Computed values

Within r²SCAN+rVV10, halite-type GaN with dysprosium replacing 4.17% of the host cations (fully relaxed Ga46Dy2N48 supercell, one special quasi-random structure) is found to have an effective coordination number (ECN) of Ga of 5.9, an average first-shell bond length of Ga of 2.113 Å, an effective coordination number (ECN) of Dy of 6.0, an average first-shell bond length of Dy of 2.282 Å, an effective coordination number (ECN) of N of 5.9 and an average first-shell bond length of N of 2.117 Å.

Within r²SCAN+rVV10, rock-salt GaN co-doped with 37.5 at.% Mg and 12.5 at.% W (cation basis) (fully relaxed Ga24Mg18W6N48 supercell, one special quasi-random structure) is found to have an effective coordination number (ECN) of Ga of 5.4, an average first-shell bond length of Ga of 2.096 Å, an effective coordination number (ECN) of Mg of 5.8, an average first-shell bond length of Mg of 2.188 Å, an effective coordination number (ECN) of W of 4.8 and an average first-shell bond length of W of 1.977 Å.

planar-constrained hexagonal h-GaN with 8.33% of the cations replaced by Zn and 8.33% by Hf (pinned to the wurtzite polymorph's (0001) surface mesh, biaxial in-plane strain of -2%, cation disorder from a single Ga40Zn4Hf4N48 SQS) was studied in r²SCAN+rVV10, where its effective coordination number (ECN) of Ga equals 3.1, its average first-shell bond length of Ga equals 1.827 Å, its effective coordination number (ECN) of Zn equals 3.0, its average first-shell bond length of Zn equals 1.877 Å, its effective coordination number (ECN) of Hf equals 3.9 and its average first-shell bond length of Hf equals 2.004 Å.

zinc blende GaN with Nd on 25% of the cation sites (stress-free, one quasi-random Ga36Nd12N48 cell) was studied in r²SCAN+rVV10, where its effective coordination number (ECN) of Ga equals 4.0, its average first-shell bond length of Ga equals 1.972 Å, its effective coordination number (ECN) of Nd equals 4.0, its average first-shell bond length of Nd equals 2.306 Å, its effective coordination number (ECN) of N equals 3.5 and its average first-shell bond length of N equals 1.998 Å.

rock-salt GaN co-doped with 25 at.% Be and 25 at.% Zr (cation basis) (fully relaxed Ga24Be12Zr12N48 supercell, one special quasi-random structure) was studied in r²SCAN+rVV10, where its effective coordination number (ECN) of Ga equals 5.0, its average first-shell bond length of Ga equals 2.071 Å, its effective coordination number (ECN) of Zr equals 5.3, its average first-shell bond length of Zr equals 2.175 Å, its effective coordination number (ECN) of Be equals 3.0 and its average first-shell bond length of Be equals 1.713 Å.